Calculated properties

Within r²SCAN with HSE06 band edges, Dy on the Ca site in beta-CaB4O7 is found to have an unpaired electron count excluding 4f shells at charge +1 of 0.00, an unpaired electron count excluding 4f shells at charge -1 of 0.00 and an unpaired electron count excluding 4f shells at charge -2 of 1.

Within r²SCAN with HSE06 band edges, a Dy vacancy in BaDy2PdO5 (P4/mbm, tetragonal) (remark: further charges may be stable) is found to have an unpaired electron count excluding 4f shells at charge -1 of 0.00, an unpaired electron count excluding 4f shells at charge -2 of 1 and an unpaired electron count excluding 4f shells at charge -3 of 0.00.

Sm vacancy in BaSm2PtO5 (P4/mbm) was studied in r²SCAN with HSE06 band edges (remark: further charges may be stable), where its unpaired electron count excluding 4f shells at charge -2 equals 1 and its unpaired electron count excluding 4f shells at charge -3 equals 0.00.

Gd on the Ca site in cotunnite-type CaH2 (Pnma, orthorhombic) was studied in r²SCAN with HSE06 band edges, where its unpaired electron count excluding 4f shells at charge +1 equals 0.00 and its unpaired electron count excluding 4f shells at charge 0 equals 1.

Within r²SCAN with HSE06 band edges, Pr on the Ba site in Ba2(BO3)Br (P-3m1, trigonal) (crystallographic site 2d, x/a = 1/3, y/b = 2/3, z/c = 0.07) (remark: further charges may be stable) is found to have an unpaired electron count excluding 4f shells at charge +1 of 0.00 and an unpaired electron count excluding 4f shells at charge 0 of 1.

Within r²SCAN with HSE06 band edges, Pm on the Cu site in CuZn2AlSe4 (I-42m, tetragonal) is found to have an unpaired electron count excluding 4f shells at charge +2 of 0.00, an unpaired electron count excluding 4f shells at charge +1 of 1 and an unpaired electron count excluding 4f shells at charge 0 of 0.00.

Tb on the Sr site in SrSnTeO6 (P312, trigonal) was studied in r²SCAN with HSE06 band edges (remark: further charges may be stable), where its unpaired electron count excluding 4f shells at charge +1 equals 0.00 and its unpaired electron count excluding 4f shells at charge 0 equals 1.

Pm on Nd's site in KNdS2 (R-3m) was studied in r²SCAN+rVV10 with HSE06 band edges, where its unpaired electron count excluding 4f shells at charge +1 equals 1 and its unpaired electron count excluding 4f shells at charge 0 equals 0.00.